compound; space group; system; theory; remark; result; measured
CoPt12Ni3; P4/mmm, tetragonal; -; GGA-PBEsol; -; formation energy per atom -0.1 eV per atom; -
Y5N; R-3m, rhombohedral; -; SevenNet-l3i5 (machine-learned potential); -; "G_VRH 14.75 GPa; polycrystalline Young's modulus (Hill) 40.51 GPa; stiffness matrix element C11 84.87 GPa; stiffness matrix element C12 42.18 GPa; stiffness matrix element C13 36.50 GPa; stiffness matrix element C33 80.86 GPa"; -
RbIn2GaI4; P2/m, monoclinic; -; r²SCAN; -; lowest Γ-point phonon frequency excluding acoustic modes (imaginary reported as negative) -38.72 cm⁻¹; -
InSnBi; P-43m; on the lattice of AuSnBi; r²SCAN+rVV10; -; computed electronic band gap 0.0 eV; -
SnGe4C; Cm; -1.5% uniaxial strain along [001], other dimensions held; GGA-PBEsol; -; "D(E) averaged from about 0.2 eV below to about 0.2 eV above EF 0.095 states/eV per atom; strain energy 1.968 meV atom⁻¹; longitudinal stress in uniaxial tension (+) or compression (−) -1.979 GPa"; -
CsBiTe2; R3m; -; PET-MAD-S 1.6 (machine-learned potential); without LO-TO splitting; maximum zone-center phonon frequency (no LO-TO splitting) 119 cm⁻¹; -
wurtzite indium monoarsenide; -; +3% axial strain in the [0001] direction; rMS-RPBEl; -; "strain energy 7.694 meV atom⁻¹; longitudinal stress in uniaxial tension (+) or compression (−) 2.731 GPa"; -
SrZrFe4Ge4; C2/m, monoclinic; spin-restricted; GGA-PBEsol; doubtful; relative energy vs. the run started from ferromagnetic order 168.2 meV per Fe atom; -
MgAuP; P63/mmc; at 8 GPa; r²SCAN; -; "lattice constant a 4.111 Å; length of lattice vector c 6.840 Å; D_calc 8.370 g/cm^3; average nearest-neighbor distance 2.557 Å; shortest Au–neighbor distance in the first coordination shell 2.373 Å; longest center-to-vertex distance in the Au coordination polyhedron 2.373 Å"; -
CeNF; R-3m, rhombohedral; -; r²SCAN; -; elastic Debye temperature θD 420.6 K; -
Nb5CrMn6; Immm, orthorhombic; -; MACE-MPA-0 (machine-learned potential); -; formation energy per atom -0.1 eV per atom; -
SrHOF; P6_3mc, hexagonal; -; HSE06; doubtful: two programs disagree under PBEsol; orientationally averaged effective hole mass (harmonic average) 8.152 mₑ; -
carbon bisulfide; P4_2/mnm, tetragonal; +2.25% (001) biaxial strain, out-of-plane dimension fixed; r²SCAN+D3(BJ); -; lowest Γ-point phonon frequency excluding acoustic modes (imaginary reported as negative) 48.75 cm⁻¹; -
V4CrCo3; P4/mmm, tetragonal; under biaxial strain of -2% in the (001) plane; GGA-PBEsol; -; computed electronic band gap 0.0 eV; -
beta-quartz silicon(IV) oxide; -; -2.4% axial strain in the [0001] direction; HSE06; -; computed electronic band gap 7.5 eV; unstrained SiO2 (phase not stated): band gap = 9.0 eV (indirect)
Ti3Co7; C2/m, monoclinic; 2.5 GPa; r²SCAN; -; atomic volume 11 Å³/atom; -
C10H8Cl2AgI2N2; P-1, triclinic; -3.6% (001) biaxial strain, out-of-plane dimension fixed; r²SCAN+D3(BJ); -; "D(E) averaged from about 0.4 eV below to about 0.4 eV above EF 0.109 states/eV per atom; strain energy 4.119 meV atom⁻¹; half-trace of the in-plane stress tensor (compression negative) -1.578 GPa"; -
ordered SnS1.5Se0.5; -; freestanding sheet; r²SCAN; -; ionization potential (IP) 6.6 eV; -
TiCo4Ga3; Pmmm, orthorhombic; -; r²SCAN; -; atomic volume 12 Å³/atom; -
Ru3Ir4Co; Amm2, orthorhombic; -; r²SCAN; -; atomic volume 14 Å³/atom; -
MoIr3Ni2; C2/m, monoclinic; -; GGA-PBEsol; -; bulk modulus B0 316 GPa; -
ordered Mg0.875Zn0.125; P-6m2, hexagonal; -1% axial strain in the [1-100] direction; LDA; doubtful; D(E) averaged from about 0.2 eV below to about 0.2 eV above EF 0.299 states/eV per atom; -
InBiSb2S3Te3; Cm, monoclinic; Cm site ordering, fraction of unlike pairs = 100%; vdW-DF3-opt1; -; effective mass of electrons 0.17 mₑ; -
copper aluminium ditelluride; I-42d, tetragonal; under biaxial strain of +1.5% in the (001) plane; r²SCAN; -; effective mass of electrons 0.14 mₑ; -